Calculated properties

Calculations on HfPo in Fm-3m, cubic with r2SCAN+SOC yield a density of states within about 0.2 eV of the Fermi level of 1.024 states/eV per atom and a mean Fermi velocity of 4.842 10⁵ m/s.
Calculations on InVSe2 in P-6m2 with HISS yield a density of states within about 0.2 eV of the Fermi level of 0.390 states/eV per atom and a mean Fermi velocity of 4.964 10⁵ m/s.
Calculations on BaSrPt2Ga2 in P-3m1 with HSE06 yield a density of states within about 0.2 eV of the Fermi level of 0.457 states/eV per atom.
With r2SCAN, we obtain for a (10-10) slab of GdPt2In in P63/mmc, hexagonal (11.8 Å film) a density of states within about 0.2 eV of the Fermi level of 0.467 states/eV per atom, a spin polarisation near the Fermi level of 5.48 % and a largest spin moment on one atom of 6.884 μB.
With PBEsol, we obtain for the (10-10) surface of CrNi5 in P-62m (11.0 Å film) a density of states within about 0.2 eV of the Fermi level of 1.514 states/eV per atom, a spin polarisation near the Fermi level of 8.49 % and a largest spin moment on one atom of 1.100 μB.
Calculations on BaY3Ru in P63/mmc, hexagonal with HISS yield a density of states within about 0.2 eV of the Fermi level of 0.837 states/eV per atom.
Calculations on a (0001) slab of CrPt3 in P63/mmc, hexagonal (6.7 Å film) with PBEsol yield a density of states within about 0.2 eV of the Fermi level of 1.587 states/eV per atom, a spin polarisation near the Fermi level of 46.67 % and a largest spin moment on one atom of 2.963 μB.
With PBEsol, we obtain for the (11-20) surface of PtAg2Cu3 in R3m (5.4 Å film) (remark: doubtful) a density of states within about 0.2 eV of the Fermi level of 0.396 states/eV per atom.